Simulation summary

Calculations on a neutral Ag-on-Pt antisite in Mo6PtAg [Pm-3] (32-atom cell) with r2SCAN yield a mean outward shift of the defect site's first shell of neighbours of 0.012 Å and a largest shift of a host atom of 0.014 Å.